Simulation summary

WC run on SrCaPBr in P4/mmm finished: volume = 28 Å³/atom
r2SCAN run on Cs2VF5 in Cmcm finished: net moment = 0.2 μB/atom
PBEsol run on Ru2AuGa in P4/mmm finished: density = 13.49 g/cm³, mean distance to the nearest neighbour = 2.608 Å, lattice constant a = 2.996 Å, lattice constant c = 6.430 Å, mean distance from the Ru site to its 13 nearest neighbours = 2.780 Å
r2SCAN run on CaTiO2Te in P3m1 (remark: doubtful: it includes the strain energy of another functional's geometry) finished: energy of formation = -2.5 eV/atom